Calculated properties

Task: estimate the rev-vdW-DF2 result for Sn3SiS6 (R3).
Answer: directional harmonic mean hole mass ⟨1/mh*⟩⁻¹ 0.913 m_0 and energy relative to the composition-weighted average of Si₂S₃ and Sn₂S₃ in their R3̄ forms -43.55 meV atom⁻¹

Task: estimate the SCAN+rVV10 result for SnCs₂BrCl₃I₂ (Fmm2) (remark: doubtful).
Answer: directional harmonic mean hole mass ⟨1/mh*⟩⁻¹ 1.113 m_0

Q: What does PBEsol give for YTaO4 (I41/amd)?
A: The directional harmonic mean hole mass ⟨1/mh*⟩⁻¹ is 5.214 m_0.

Q: What does PBEsol give for AlGa₂BAs₄ (Cm)?
A: The directional harmonic mean hole mass ⟨1/mh*⟩⁻¹ is 0.144 m_0, the polycrystalline shear modulus in the Voigt-Reuss-Hill approximation is 50.90 GPa, the Young's modulus (Voigt–Reuss–Hill average) is 126.2 GPa, the Poisson's ratio (Voigt–Reuss–Hill average) is 0.240 and the calculated Vickers hardness (empirical relation) is 7.686 GPa.

Task: estimate the HISS result for NaKTeBr₆ (P312) (remark: doubtful).
Answer: directional harmonic mean hole mass ⟨1/mh*⟩⁻¹ 2.748 m_0

Task: estimate the r2SCAN+rVV10 result for a sheet of BiTe2 (C2/m) (1 layer).
Answer: directional harmonic mean hole mass ⟨1/mh*⟩⁻¹ 0.193 m_0

Task: estimate the r²SCAN result for Ba2Pb2HfZr3O12 (P-4m2) (remark: doubtful).
Answer: directional harmonic mean hole mass ⟨1/mh*⟩⁻¹ 1.599 m_0

Task: estimate the mBJ result for NaCu3ZrTeSeS2 (Cm).
Answer: directional harmonic mean hole mass ⟨1/mh*⟩⁻¹ 0.917 m_0